DFT results

C6H8O7 in water, singlet, protonated at alcohol O and carboxyl O ×3; ligand, in any protonation state: citrate by ωB97M-V/SMD//B3LYP-D4 with 12 explicit outer waters => average total IAO charge on the outer-sphere water molecules 0.14 e
antipolar orthorhombic Hf0.5Zr0.5O2 (Pbca) with 6.25 cat.% Ga, 6.25 cat.% Sc and charge-compensating oxygen vacancies (3.12% of O sites), stress-free, one quasi-random Hf14Zr14Ga2Sc2O62 cell by r2SCAN+rVV10 (remark: not checked against measurements; a more distorted form of the stress-free polar phase is lower) => total energy difference with respect to the polar Pca2_1 polymorph -12.4 meV per formula unit
alpha-quartz SiO2 [P3221], Mg on Si's site next to interstitial H, charge -1, atom: Mg with 4 O at 1.84 to 2.07 Å, part of the defect by r2SCAN ΔSCF (remark: such values missed their lab check, which had only other elements; the frozen core may make Mg's shifts 10 to 20% too large) => Mg 2p core-level binding energy shift relative to substitutional Mg on the Si site in charge state -2 1.82 eV, initial-state component of the Mg 2p XPS chemical shift, referenced to magnesium substituting for silicon in the -2 charge state 1.78 eV, Mg 2p XPS shift due to final-state effects (referenced to magnesium substituting for silicon in the -2 charge state) 0.04 eV
Al(CH3CH(CH2)CH3)2Cl adsorbed on Al-terminated γ-TiAl(110) by detailed balance with unit sticking on r2SCAN+rVV10//rev-vdW-DF2 (remark: the same calculation in rev-vdW-DF2 missed its lab check on binding energies; some starts fell apart, so it may be short-lived; the slab's lower magnetic state isn't used) => log10(k_d/s⁻¹) for desorption at 200 °C 1.7, log10(k_d/s⁻¹) for desorption at 300 °C 4.6, log10(k_d/s⁻¹) for desorption at 400 °C 6.7
reaction cyclo[C(CH(CH3)2)CHCH2C(CH3)CHCH]* → cymene* + H* on Ru(10-11), cymene: p-cymene by RPBE//rev-vdW-DF2 (remark: the saddle is mainly another motion than the bond's breaking) => intrinsic activation energy of the surface step, from the adsorbed reactant 0.33 eV
first intermediate in the aqueous cleavage of the Si-N bond of Si(NH2)2(OH)-NHSiH3 (a cluster model of silicon nitride) by NH2OH (by its O), 3 further explicit waters, etchant at 1 mol/L, associative path; at this point: adduct by ωB97M-V/SMD//B3LYP-D4 => Wiberg bond index of the Si–N bond to the leaving group 0.74, IAO charge on the central Si atom 1.72 e, IAO charge on the leaving N -1.18 e
a 5-layer stack of WS2 in AbA BaB AcA CbC BcB stacking, sites lettered from the bottom, anions in capitals by DFT-LDA (remark: not checked against measurements) => perpendicular separation of neighbouring atomic planes across the gap between layers 1 and 2 from the bottom 2.948 Å, perpendicular separation of neighbouring atomic planes across the gap between layers 2 and 3 from the bottom 2.941 Å, perpendicular separation of neighbouring atomic planes across the gap between layers 3 and 4 from the bottom 2.940 Å, perpendicular separation of neighbouring atomic planes across the gap between layers 4 and 5 from the bottom 2.947 Å
H2O2 on hydroxylated monoclinic HfO2(-111) with 2.3 terminal and 2.3 bridging OH per nm², coverage 0.76 per nm², intact by ωB97M-V//r2SCAN+rVV10 (remark: not checked against measurements) => ΔE_ads (negative means binding) -1.54 eV
gas-phase reaction MnCp(CO)2(thf) → MnCp(CO)2 + THF, thf: tetrahydrofuran by a collision-limit estimate on ωB97M(2)//PBE0-D3(BJ) (remark: not checked against measurements; far from the other functionals; a ground state's spin is unsure) => log10 of an upper bound on the high-pressure rate constant in s⁻¹ at 200 °C 2.1, log10 of an upper bound on the high-pressure rate constant in s⁻¹ at 300 °C 5.3, log10 of an upper bound on the high-pressure rate constant in s⁻¹ at 400 °C 7.5
Y–Ag pair (neutral atoms, isolated), lowest electronic state found, relative to the separate atoms by scalar-relativistic CCSD(T) (remark: not checked against measurements) => interaction energy at a separation of 0.9 Å 328.5 eV, interaction energy at a separation of 1 Å 201.8 eV, interaction energy at a separation of 1.1 Å 127.3 eV, interaction energy at a separation of 1.2 Å 81.90 eV, interaction energy at a separation of 1.3 Å 53.32 eV, interaction energy at a separation of 1.5 Å 22.94 eV
CH2CNHCH2 adsorbed on the Rh(111) surface by r2SCAN+rVV10//rev-vdW-DF2 (remark: the same calculation in rev-vdW-DF2 missed its lab check; the slab's lower magnetic state isn't used) => E_form (ref. CH4(g), NH3(g), H2(g)) 2.75 eV
β-Si3N4(0001) functionalized with NH2 at 6.0/nm² and NH at 6.0/nm², band of the symmetric N-H stretch of weakly hydrogen-bonded NH2 bonded to Si (one mode per cell) at the reacting site after the step N-H* + SiMe3Cl → N-SiMe2Cl* + CH4, 1.5 nm² cell by rev-vdW-DF2 (remark: such values missed their lab check in r2SCAN+rVV10; the product may have lower forms) => harmonic frequency ω 3380 cm-1
Rh2As [Fm-3m] by RPBE + Boltzmann transport with electron-phonon scattering (remark: the same calculation in r2SCAN missed its lab check) => resistivity due to electron-phonon scattering at 295 K 5.02 uOhm cm, λ_mfp at 295 K, from ρλ/ρ_e-ph 21.1 nm
a-InGaZnO (In:Ga:Zn = 4:1:1), H atom (of a hydroxyl; nearest O at 1.025 and 1.49 Å; its O has Zn at 1.99 Å (which has 5 O), Ga at 2.07 Å (5 O), In at 2.24 Å (6 O)) at interstitial H (charge +1; as a hydroxyl; nearest metals Zn at 2.3 Å, In at 2.6 Å, Ga at 2.7 Å, In at 2.7 Å and In at 2.9 Å) by HSE06 on r2SCAN geometries (remark: such values missed their lab check, which had only other elements; a learned potential made the glass; includes a lasting rearrangement of the glass) => ²H C_Q 0.138 MHz, asymmetry parameter η of the electric field gradient tensor 0.06
decomposition of surface-bound MoO2F to surface-bound MoO2 and F on Mo(110) with 10.7 coadsorbed O atoms per nm², 1.12 nm² cell by RPBE//rev-vdW-DF2 (remark: the layer rearranges into a higher form than its reference, and a lower one may exist; the layer has a lower arrangement that the search missed; the barrier may be too high, as the path starts above the reactants' lowest state; the surface itself rearranges) => intrinsic activation energy of the surface step, from the adsorbed reactant 2.58 eV, reverse barrier referenced to the products adsorbed separately 1.55 eV
wurtzite AlN with Mg on 12.5% of the cation sites and Mo on 4.17% of the cation sites, stress-free, one quasi-random Al40Mg6Mo2N48 cell, single domain by DFT-LDA (remark: not checked against measurements) => elastic constant C11 346 GPa, elastic constant C12 139 GPa, elastic constant C13 115 GPa, elastic constant C33 277 GPa, elastic constant C44 102 GPa
(111)-oriented rock-salt SrO/BaO superlattice, 2 and 1 cation planes in turn, stress-free, space group P-3m1, pseudocubic axes a ≤ b ≤ c, single domain at 0 K and fixed strain by DFT-LDA (remark: not checked against measurements) => effective dielectric permittivity across the layers for a field swing of ±1 MV/cm 26.5, P(1 MV/cm) − P(0) normal to the layers 2.26 μC/cm², out-of-plane ESD at 1 MV/cm 1.14 J/cm³
polar orthorhombic (Pca21) HfO2 with Zr on 75% of the cation sites, stress-free, one quasi-random Zr24Hf8O64 cell, uniform polarization reversal with oxygen crossing the cation planes, through Pbcm by r2SCAN meta-GGA (remark: not checked against measurements) => ferroelectric switching barrier 151.7 meV per formula unit, energy difference between the reversed and initial states at fixed dopant positions 0.0 meV per formula unit, c-axis spontaneous polarization, half the polarization change on switching 68.1 μC/cm²
a-InGaZnO4 model prepared by cooling at 270 K/ps, H atom (neighbours Zn at 1.69 Å (which has 4 O), In at 1.94 Å (5 O); nearest O at 2.39 and 2.48 Å) at an O vacancy holding one H (charge 0; as H on metal; the missing O was bonded to 1 In, 1 Ga and 1 Zn; nearest metals Zn at 1.7 Å, In at 2.1 Å, Ga at 2.5 Å, Zn at 3.2 Å and Zn at 3.5 Å) by r2SCAN meta-GGA (remark: not checked against measurements; a learned potential made the glass; this form is never the stable one in HSE06) => ¹H Fermi contact hyperfine coupling 10.5 MHz, ¹H hyperfine interaction along the principal axis of weakest coupling 9.6 MHz, A_mid(¹H) (hyperfine principal value of intermediate magnitude) 9.7 MHz, ¹H A-tensor principal value (largest by absolute value) 12.2 MHz
gas-phase reaction SiF2I2 → SiF2I + I by a collision-limit estimate on ωB97M-V//PBE0-D3(BJ) with Lindemann falloff (remark: not checked against measurements) => upper-limit log10 k (k in s⁻¹) at 300 °C with 100 Pa of N2 as bath gas -12.1
Hf⁺ + Br dissociation channel of isolated HfBr⁺ by ωB97M-V//ωB97X-D3(BJ) (remark: not checked against measurements; includes a large, rough spin-orbit shift; spin-contaminated; an atom's spin-orbit lowering may be too small) => E_diss at 0 K 3.79 eV
gas-phase reaction PH2(tBu) + HF → PH(tBu)F + H2 by PBE0-D3(BJ) (remark: not checked against measurements; the barrier from the reactants' complex may be much higher) => single-step enthalpy barrier at 298 K from separated reactants 230.3 kJ/mol, activation entropy at 298 K and 1 bar for a single step, relative to separated reactants -133 J/(mol K)
scission of SiH3N(CH3)2* into SiH2N(CH3)2* and H* on the (011) face of IrSi terminated by Si (axes b < a < c) by r2SCAN+rVV10//rev-vdW-DF2 (remark: the same calculation in rev-vdW-DF2 missed its lab check; a pose with a barely broken bond is lower; it probably has a faster way to split; the saddle is mainly another motion than the bond's breaking) => intrinsic activation energy of the surface step, from the adsorbed reactant 0.07 eV
antipolar Pbca-ZrO2 with 6.25% of the host cations replaced by silicon, clamped to the polar phase's (001) plane at +1% biaxial strain, in its own lowest orientation, one quasi-random Zr30Si2O64 cell by HSE06 on r2SCAN+rVV10 geometries (remark: not checked against measurements) => total energy referenced to the monoclinic film 115.8 meV per formula unit
ZrO2:Mg (Pca2₁, 3.12% cation-site substitution, 1.56% of O sites vacant for charge balance), (001) film at +2% biaxial strain, one quasi-random Zr31MgO63 cell, uniform polarization reversal with the polar and spacer layers swapping roles by r2SCAN meta-GGA (remark: the same calculation in r2SCAN+rVV10 missed its lab check; real films switch at far lower fields) => forward-switching intrinsic E_c, from the steepest gradient of the energy–polarization path 30.6 MV/cm, ideal coercive field from the steepest point of the switching energy profile, backward 23.9 MV/cm
aqueous cleavage of the Si-O bond of SiF2-O in the ring SiF2O(SiH2O)3 (a cluster model of SiO2) by HF, 3 further explicit waters, etchant at 1 mol/L, associative path by LC-ωPBE-D3(BJ)/SMD//B3LYP-D4 (remark: this method missed its lab check; the change with temperature is unreliable) => log10 of the Eyring rate constant per bond (s⁻¹) at 80 °C and 1 M etchant 4.3
gaseous (CH2SiH3)2, name: 1,4-disilabutane by PBE0-D3(BJ)//ωB97X-D3(BJ) => IE_v 9.88 eV, AIE 8.95 eV
Sc- and Nb-codoped o-HfO2 (Pca2₁), Sc at 6.25% and Nb at 6.25% of the cation sublattice, stress-free, one quasi-random Hf28Sc2Nb2O64 cell, single domain, axis 1 the long one and 3 along the polarization as counted from fluorite by GGA-PBEsol (remark: not checked against measurements) => piezoelectric strain coefficient d33 -1.9 pm/V, piezoelectric strain coefficient d31 -3.2 pm/V, piezoelectric strain coefficient d32 -1.9 pm/V, piezoelectric strain coefficient d15 -3.1 pm/V, piezoelectric strain coefficient d24 8.0 pm/V, piezoelectric strain coefficient d33,f of a laterally clamped film, along c -3.47 pm/V
B/P co-doped amorphous silica (3 B and 2 P per 14 Si, Si28B6P4O75 supercell), reaction B-O + H2O → B-OH + H-O of one molecule with one B-O bond, at one 1.36 Å bond picked for a low transition state, with the attacked B bonded to 3 O, and the leaving O to 1 B and 1 Si at an angle of 160° to the bond by r2SCAN+rVV10 (remark: barely checked against measurements; the glass is a bond-switching model; probably about 0.2 eV too low, to judge by coupled cluster on molecules) => transition-state energy relative to the gas-phase molecule and pristine glass 0.24 eV, E_TS − E(lowest state of the molecule beside the bond) 0.82 eV
gaseous IrS3, name: iridium trisulfide by binary-encounter-Bethe (BEB) theory on Hartree-Fock orbitals with an ωB97M-V threshold (remark: not checked against measurements; its ionization threshold is unsure; Hartree-Fock's electronic state may differ from DFT's; spin-contaminated) => electron-impact TICS at 10 eV 0.140 Å², electron-impact TICS at 12 eV 0.852 Å², electron-impact TICS at 15 eV 2.89 Å², electron-impact TICS at 20 eV 6.55 Å², electron-impact TICS at 30 eV 11.1 Å², electron-impact TICS at 50 eV 14.4 Å²
O-vacancy defect near the interface of an amorphous ZrO2 film on amorphous Al2O3, 0.9 Å into the amorphous Al2O3 from interface 1, at a site bonded to 2 Al + 1 Zr by TASK (remark: one site in one model; includes a wider rearrangement of the stack; not converged with the cell's size; a lower structure may be missing; the same calculation in HSE06 missed its lab check) => U_eff (q = +1) -0.05 eV
SiBr2I* → SiBr2* + I* on C49 TiSi2(021) (Si-terminated, a < c < b setting) by r2SCAN+rVV10//rev-vdW-DF2 (remark: not checked against measurements; the surface itself rearranges; a bond is so stretched that an adsorbate may be little more than its pieces) => reaction energy with each species adsorbed separately -0.82 eV